DFT results

crystal, symmetry, system, theory, remark, result
SiC (silicon carbide), F-43m, "C-site O at a perfect (undissociated) screw dislocation, Burgers vector 1/2⟨110⟩, line along ⟨110⟩, core structure: glide set, reconstructed with a double period, one defect per 12.3 Å of line", dielectric-dependent r²SCAN hybrid on r²SCAN geometries, the same calculation in r2SCAN missed its lab check in Si, binding energy to the dislocation in charge state +2 (positive = attractive) 2.10 eV
InP, F-43m, "Si on P's site at the P core of the 30° Shockley partial, Burgers vector 1/6⟨112⟩, line along ⟨110⟩, glide plane (111), core structure: glide set, with its core atoms paired along the line, one defect per 16.7 Å of line", r²SCAN, "this method missed its lab check in Si; includes the potential of a charged line, which depends on the cell", "dislocation binding energy for a Fermi level 0.49 eV above the valence band maximum, positive if attractive 0.71 eV; dislocation binding energy for a Fermi level 0.99 eV above the valence band maximum, positive if attractive 0.71 eV"
Si (silicon), Fd-3m, "Ca interstitial at the Lomer dislocation, Burgers vector 1/2⟨110⟩, line along ⟨110⟩, glide plane (001), core structure: 5/7 ring, one defect per 15.4 Å of line", dielectric-dependent r²SCAN hybrid on r²SCAN geometries, the same calculation in r2SCAN missed its lab check; the crystal between the cell's cores is strongly sheared, binding energy to the dislocation in charge state +2 (positive = attractive) 2.53 eV
CdTe, F-43m, "Te vacancy at the Te core of the 30° Shockley partial, Burgers vector 1/6⟨112⟩, line along ⟨110⟩, glide plane (111), lowest core structure found, one defect per 18.5 Å of line", HSE06 on r²SCAN geometries, "the same calculation in r2SCAN missed its lab check in Si; includes the potential of a charged line, which depends on the cell", "dislocation binding energy for a Fermi level 0.82 eV above the valence band maximum, positive if attractive 1.71 eV; dislocation binding energy for a Fermi level 1.46 eV above the valence band maximum, positive if attractive 1.04 eV"
Ge (germanium), Fd-3m, "Fe interstitial at the 90° Shockley partial dislocation, Burgers vector 1/6⟨112⟩, line along ⟨110⟩, glide plane (111), core structure: glide set, with the double-period reconstruction, one defect per 16.1 Å of line", HSE06 on r²SCAN geometries, the same calculation in r2SCAN missed its lab check in Si; an electronic state is unsure, "dislocation binding energy for a Fermi level 0.04 eV above the valence band maximum, positive if attractive 0.25 eV; dislocation binding energy for a Fermi level 0.61 eV above the valence band maximum, positive if attractive 0.43 eV"
Ta (tantalum metal), Im-3m, "Ta interstitial at the 1/2⟨111⟩ screw dislocation, Burgers vector 1/2⟨111⟩, line along ⟨111⟩, one defect per 8.5 Å of line", RPBE on PBEsol geometries, the same calculation in r2SCAN missed its lab check; may not be converged with the cell's size, dislocation binding energy E_b (E_b > 0 means attraction) 0.29 eV
GaAs (gallium(III) arsenide), F-43m, "substitutional Mn on the Ga site at the Ga core of the undissociated 60° dislocation, Burgers vector 1/2⟨110⟩, line along ⟨110⟩, glide plane (111), core structure: glide set, with a 5/7 ring and a single period, one defect per 16.0 Å of line", r²SCAN, "this method missed its lab check in Si; includes the potential of a charged line, which depends on the cell", "dislocation binding energy for a Fermi level 0.16 eV above the valence band maximum, positive if attractive 0.57 eV; dislocation binding energy for a Fermi level 0.72 eV above the valence band maximum, positive if attractive 0.57 eV"
GaN (gallium(III) nitride), P63mc, "substitutional B on the Ga site at a pure-screw threading dislocation (b = c), Burgers vector [0001], line along [0001], lowest core structure found, one defect per 10.4 Å of line", r²SCAN, "this method missed its lab check in Si; the core shifts or is rebuilt, so it depends on the defects' spacing", "E_b to the dislocation (E_b > 0 attractive), E_F at midgap, q_core = +2, q_bulk = 0 2.17 eV; binding energy to the dislocation in charge state 0 (positive = attractive) 2.02 eV"